Calculated properties

| formula | symmetry | system | theory | result |
|---|---|---|---|---|
| Na2S2O8 | P-1, No. 2 | T = 300 K | r2SCAN meta-GGA | percentage contribution of four-phonon processes to the scattering of heat-carrying phonons 19; percentage of lattice thermal conductivity from wave-like tunnelling 20 |
| Tb2CuS2O12H4 | P21/c, No. 14 | T = 300 K | r2SCAN meta-GGA | percentage contribution of four-phonon processes to the scattering of heat-carrying phonons 8; percentage of lattice thermal conductivity from wave-like tunnelling 11 |
| CaH2P2O7 | C2/c, No. 15 | T = 300 K | r2SCAN meta-GGA | percentage contribution of four-phonon processes to the scattering of heat-carrying phonons 8; percentage of lattice thermal conductivity from wave-like tunnelling 10 |
| K3PuO4(OH)2·2H2O | P21/c | at 300 K | r2SCAN meta-GGA | percentage contribution of four-phonon processes to the scattering of heat-carrying phonons 10; percentage of lattice thermal conductivity from wave-like tunnelling 33 |
| Nd2Cu(SO4)2(TeO3)2 | P-1 | at 600 K | r2SCAN meta-GGA | percentage contribution of four-phonon processes to the scattering of heat-carrying phonons 14; percentage of lattice thermal conductivity from wave-like tunnelling 26 |
| ZnH2Se2O8 | P21/c, No. 14 | T = 300 K | r2SCAN meta-GGA | percentage contribution of four-phonon processes to the scattering of heat-carrying phonons 12; percentage of lattice thermal conductivity from wave-like tunnelling 21 |
| Sc2Se3O10 | P21/c, No. 14 | T = 300 K | r2SCAN meta-GGA | percentage contribution of four-phonon processes to the scattering of heat-carrying phonons 20; percentage of lattice thermal conductivity from wave-like tunnelling 51 |
| botallackite (Cu2O3H3Cl) | - | T = 300 K | r²SCAN+rVV10 | percentage contribution of four-phonon processes to the scattering of heat-carrying phonons 9; percentage of lattice thermal conductivity from wave-like tunnelling 5 |
| RbCr(SO4)2 | P-3 | at 600 K | r²SCAN+U | percentage contribution of four-phonon processes to the scattering of heat-carrying phonons 25; percentage of lattice thermal conductivity from wave-like tunnelling 26 |
| FeH2P2O7 | C2/c, No. 15 | T = 600 K | r²SCAN+U | percentage contribution of four-phonon processes to the scattering of heat-carrying phonons 14; percentage of lattice thermal conductivity from wave-like tunnelling 34 |
| Cs2Al2O9P2 | P-1, No. 2 | T = 300 K | r2SCAN meta-GGA | percentage contribution of four-phonon processes to the scattering of heat-carrying phonons 10; percentage of lattice thermal conductivity from wave-like tunnelling 18 |
| SrHf4As6O24 | R-3, No. 148 | T = 300 K | r2SCAN meta-GGA | percentage contribution of four-phonon processes to the scattering of heat-carrying phonons 15; percentage of lattice thermal conductivity from wave-like tunnelling 41 |
| CsNa2Be6(BO3)5 | C2 | at 300 K | r2SCAN meta-GGA | percentage contribution of four-phonon processes to the scattering of heat-carrying phonons 11; percentage of lattice thermal conductivity from wave-like tunnelling 37 |
| Cu7LaO12 | Im-3, No. 204 | T = 600 K | r2SCAN meta-GGA | percentage contribution of four-phonon processes to the scattering of heat-carrying phonons 6; percentage of lattice thermal conductivity from wave-like tunnelling 8 |
| CuP2O6 | C2/c, No. 15 | T = 300 K | r2SCAN meta-GGA | percentage contribution of four-phonon processes to the scattering of heat-carrying phonons 26; percentage of lattice thermal conductivity from wave-like tunnelling 31 |
| CaCuGeO4·H2O | P21/c | at 600 K | r2SCAN meta-GGA | percentage contribution of four-phonon processes to the scattering of heat-carrying phonons 8 |
| RuSr2H6 | Fm-3m, No. 225 | T = 300 K | r2SCAN meta-GGA | percentage contribution of four-phonon processes to the scattering of heat-carrying phonons 27; percentage of lattice thermal conductivity from wave-like tunnelling 2 |
| SrNa2P4O12 | P4/nbm, No. 125 | T = 300 K | r2SCAN meta-GGA | percentage contribution of four-phonon processes to the scattering of heat-carrying phonons 26 |
| K2PbP4O12 | I-4 | at 300 K | r2SCAN meta-GGA | percentage contribution of four-phonon processes to the scattering of heat-carrying phonons 9; percentage of lattice thermal conductivity from wave-like tunnelling 33 |